r²SCAN+U predicts that monoclinic As3FeO9 (#9) (T/K = 300) has a frequency ω at which the normalized cumulative κ_L reaches 50% of 42 cm^-1 and a frequency ω at which the normalized cumulative κ_L reaches 90% of 128 cm^-1. r²SCAN predicts that spinel O4Sc2Zn (T/K = 600) has a frequency ω at which the normalized cumulative κ_L reaches 50% of 68 cm^-1 and a frequency ω at which the normalized cumulative κ_L reaches 90% of 217 cm^-1. r²SCAN predicts that TlAs2O6 (P-31m) (at 300 K) has a frequency ω at which the normalized cumulative κ_L reaches 50% of 134 cm^-1 and a frequency ω at which the normalized cumulative κ_L reaches 90% of 351 cm^-1. r²SCAN predicts that orthorhombic MgSe2 (#58) (T/K = 300) has a frequency ω at which the normalized cumulative κ_L reaches 50% of 62 cm^-1 and a frequency ω at which the normalized cumulative κ_L reaches 90% of 107 cm^-1.